Simulation summary

compound; case; method; remark; core-level C 1s binding-energy shift (relative to C bonded to 2 H, C and Ga in gaseous GaEt3) [eV]
OH-terminated amorphous SiO₂ (4.1 OH nm⁻²); "C atom (in a molecule with no bond to the surface; bonded to 2 H, C and Ga; one of 3 alike) of intact adsorbed GaEt3, at a coverage of 0.69/nm²"; HSE06 ΔSCF on r2SCAN+rVV10 geometries; "not checked against measurements; one small patch, and a learned potential made the glass; the surface is metastable, as it has a lower form"; -1.31